Q: What does GGA-PBEsol give for HfOs4Zn2Ge in P4/mmm?
A: The elastic constant C33 is 332.7 GPa, the elastic constant C44 is 144.2 GPa, the Poisson's ratio (Hill average) is 0.315, the longitudinal speed of sound in a polycrystal is 4.842 km/s, the transverse speed of sound in a polycrystal is 2.514 km/s and the elastic Debye temperature is 344.8 K.

Q: What does LDA give for Ca2SeF2 in P-3m1?
A: The elastic constant C33 is 142.8 GPa, the elastic constant C44 is 50.40 GPa, the Poisson's ratio (Hill average) is 0.264, the longitudinal speed of sound in a polycrystal is 5.808 km/s, the transverse speed of sound in a polycrystal is 3.290 km/s and the elastic Debye temperature is 422.2 K.

Q: What does GGA-PBEsol give for Ti₂HfC in P6₃/mmc?
A: The elastic constant C33 is 223.4 GPa, the elastic constant C44 is 49.35 GPa, the Poisson's ratio (Hill average) is 0.288, the longitudinal speed of sound in a polycrystal is 5.369 km/s, the transverse speed of sound in a polycrystal is 2.927 km/s and the elastic Debye temperature is 395.0 K.

Task: estimate the GGA-PBEsol result for Cu₅Au₂Al in I4/mmm (lattice fixed to that of Cu₅Zn₂Al).
Answer: elastic constant C33 249.9 GPa, elastic constant C44 109.9 GPa, Poisson's ratio (Hill average) 0.371, longitudinal speed of sound in a polycrystal 5.122 km/s, transverse speed of sound in a polycrystal 2.321 km/s and elastic Debye temperature 339.0 K